Computed values

At the r²SCAN+rVV10 level, CsZr3RuSb3 in P63/m shows a crystallographic density D_x of 5.67 g/cm^3, an energy relative to the most stable decomposition products of 279 meV/atom, a cohesive energy of the solid of 4.71 eV atom⁻¹ and an electronic DOS g(E_F) of 0.32 per eV per atom.
According to DFT-PBEsol, TlLiCs2F6 in Fm-3m has a crystallographic density D_x of 5.89 g/cm^3.
At the DFT-r2SCAN level, Zr2PbGeO8 in I-42m shows a crystallographic density D_x of 7.16 g/cm^3, an energy relative to the most stable decomposition products of 43 meV/atom and a cohesive energy of the solid of 5.93 eV atom⁻¹.
According to r²SCAN+rVV10, WAlSrNaO6 in F-43m has a crystallographic density D_x of 6.28 g/cm^3, an energy relative to the most stable decomposition products of 6 meV/atom and a cohesive energy of the solid of 6.12 eV atom⁻¹.
At the DFT-r2SCAN level, WTaAs2 in P-6m2 shows a crystallographic density D_x of 12.75 g/cm^3, an energy relative to the most stable decomposition products of 159 meV/atom and an electronic DOS g(E_F) of 0.49 per eV per atom.
At the DFT-r2SCAN level, half-Heusler AgMgAs shows a crystallographic density D_x of 5.54 g/cm^3, an energy relative to the most stable decomposition products of 58 meV/atom and a cohesive energy of the solid of 2.87 eV atom⁻¹.
According to DFT-r2SCAN, AgMgSb in F-43m has a crystallographic density D_x of 5.71 g/cm^3 and a cohesive energy of the solid of 2.63 eV atom⁻¹.
At the DFT-r2SCAN level, InHg2NaO4 in P-3m1 shows a crystallographic density D_x of 7.86 g/cm^3, an energy relative to the most stable decomposition products of 230 meV/atom, a cohesive energy of the solid of 2.88 eV atom⁻¹ and an electronic DOS g(E_F) of 0.26 per eV per atom.
At the DFT-r2SCAN level, RhRuTc6 in Pmm2 shows a crystallographic density D_x of 11.72 g/cm^3, a cohesive energy of the solid of 6.24 eV atom⁻¹ and an electronic DOS g(E_F) of 0.855 per eV per atom.
According to DFT-r2SCAN, InKSe2 in I-42d has a crystallographic density D_x of 3.95 g/cm^3, an energy relative to the most stable decomposition products of 36 meV/atom and a cohesive energy of the solid of 3.15 eV atom⁻¹.
According to rev-vdW-DF2, NbI2Cl3 in Pmmn has a crystallographic density D_x of 3.43 g/cm^3 and an energy relative to the most stable decomposition products of 58 meV/atom.
At the r²SCAN+rVV10 level, ZrBa2Se4 in I4/mmm shows a crystallographic density D_x of 5.18 g/cm^3, an energy relative to the most stable decomposition products of 47 meV/atom and a cohesive energy of the solid of 5.08 eV atom⁻¹.
According to r²SCAN+rVV10, Ca2SrCl6 in P-31m has a crystallographic density D_x of 2.43 g/cm^3, an energy relative to the most stable decomposition products of 32 meV/atom and a cohesive energy of the solid of 4.40 eV atom⁻¹.
According to DFT-PBEsol, SnNiTe in F-43m has a crystallographic density D_x of 7.87 g/cm^3 and an electronic DOS g(E_F) of 0.26 per eV per atom.
At the DFT-r2SCAN level, TiGe2O6 in C2 shows a crystallographic density D_x of 3.55 g/cm^3, an energy relative to the most stable decomposition products of 82 meV/atom and a cohesive energy of the solid of 5.52 eV atom⁻¹.
According to optB86b-vdW, AuAgCl2 in C2/m has a crystallographic density D_x of 6.45 g/cm^3 and an energy relative to the most stable decomposition products of 74 meV/atom.
According to r²SCAN+rVV10, Bi2SnLi3 in P4/mmm has a crystallographic density D_x of 6.83 g/cm^3, an energy relative to the most stable decomposition products of 49 meV/atom, a cohesive energy of the solid of 2.61 eV atom⁻¹ and an electronic DOS g(E_F) of 0.31 per eV per atom.
At the r²SCAN+rVV10 level, Sb2As2O3Cl6 in P-4 shows a crystallographic density D_x of 3.08 g/cm^3, an energy relative to the most stable decomposition products of 53 meV/atom and a cohesive energy of the solid of 3.29 eV atom⁻¹.
At the r²SCAN+rVV10 level, NaAuBr4 in I4/mcm shows a crystallographic density D_x of 5.24 g/cm^3, an energy relative to the most stable decomposition products of 41 meV/atom and a cohesive energy of the solid of 2.51 eV atom⁻¹.
At the DFT-r2SCAN level, Cu4NiLa in P-6m2 shows a crystallographic density D_x of 8.29 g/cm^3, an energy relative to the most stable decomposition products of -3 meV/atom, a cohesive energy of the solid of 4.20 eV atom⁻¹ and an electronic DOS g(E_F) of 0.47 per eV per atom.
At the DFT-r2SCAN level, OsNiScH6 in F-43m shows a crystallographic density D_x of 7.08 g/cm^3 and a cohesive energy of the solid of 3.65 eV atom⁻¹.
According to DFT-r2SCAN, Ru3ZrB in Pm-3m has a crystallographic density D_x of 9.74 g/cm^3, an energy relative to the most stable decomposition products of 8 meV/atom, a cohesive energy of the solid of 6.65 eV atom⁻¹ and an electronic DOS g(E_F) of 0.42 per eV per atom.
According to DFT-r2SCAN, Pb2OF2 in P-4m2 has a crystallographic density D_x of 8.05 g/cm^3, an energy relative to the most stable decomposition products of 271 meV/atom and a cohesive energy of the solid of 3.82 eV atom⁻¹. In experiments on Pb2OF2 (P42/nmc), the density is 8.16 g/cm³ (single crystal, measured density).
According to r²SCAN+rVV10, YbPd in P213 has a crystallographic density D_x of 11.09 g/cm^3, an energy relative to the most stable decomposition products of 138 meV/atom, a cohesive energy of the solid of 4.04 eV atom⁻¹ and an electronic DOS g(E_F) of 1.93 per eV per atom.
According to optB86b-vdW, In2Hg3Se6 in C2 has a crystallographic density D_x of 6.73 g/cm^3 and an energy relative to the most stable decomposition products of 22 meV/atom.
At the DFT-r2SCAN level, Th3Si4 in Immm shows a crystallographic density D_x of 8.47 g/cm^3, a cohesive energy of the solid of 5.90 eV atom⁻¹ and an electronic DOS g(E_F) of 0.589 per eV per atom.
At the DFT-r2SCAN level, ReW2Si2 in I4/mmm shows a crystallographic density D_x of 14.36 g/cm^3, a cohesive energy of the solid of 6.70 eV atom⁻¹ and an electronic DOS g(E_F) of 0.515 per eV per atom.
According to r²SCAN+rVV10, ThCuCsSe3 in Cmcm has a crystallographic density D_x of 6.11 g/cm^3, an energy relative to the most stable decomposition products of -73 meV/atom and a cohesive energy of the solid of 4.79 eV atom⁻¹.
At the DFT-r2SCAN level, Au4Ag in I4/m shows a crystallographic density D_x of 17.02 g/cm^3, an energy relative to the most stable decomposition products of 3 meV/atom, a cohesive energy of the solid of 3.36 eV atom⁻¹ and an electronic DOS g(E_F) of 0.26 per eV per atom.
At the DFT-r2SCAN level, NaZn2AlO4 in I-42m shows a crystallographic density D_x of 4.33 g/cm^3, an energy relative to the most stable decomposition products of 42 meV/atom and a cohesive energy of the solid of 4.56 eV atom⁻¹.
At the r²SCAN+rVV10 level, Ge2P2S6 in Pc shows a crystallographic density D_x of 2.91 g/cm^3, an energy relative to the most stable decomposition products of 19 meV/atom and a cohesive energy of the solid of 3.66 eV atom⁻¹.
According to DFT-r2SCAN, TiMoSn in Pnma has a crystallographic density D_x of 8.23 g/cm^3, an energy relative to the most stable decomposition products of 141 meV/atom, a cohesive energy of the solid of 4.61 eV atom⁻¹ and an electronic DOS g(E_F) of 0.80 per eV per atom.